Computed values

formula; functional; remark; calculated E_gap (incl. tail states) [eV]
amorphous Sr51Si49 oxynitride with 17% N; HSE06; a learned potential made the glass; 3.99
glassy Si0.65La0.18Al0.17O1.825; HSE06; a learned potential made the glass; 5.82
amorphous Sr21.2Al11.9Si9.3O57.6; HSE06; a learned potential made the glass; 4.84
amorphous Si21.4Al8.9La5.4O64.3; HSE06; a learned potential made the glass; 5.69
amorphous Al19.2Si18.5O55.5N6.9; HSE06; a learned potential made the glass; 4.44
amorphous Si28.5La5.8O65.7; HSE06; a learned potential made the glass; 6.00
amorphous Mg50Si50 oxynitride with 6% N; HSE06; a learned potential made the glass; 4.70
amorphous Si30.5Sc5O56.8N7.7; HSE06; a learned potential made the glass; 5.00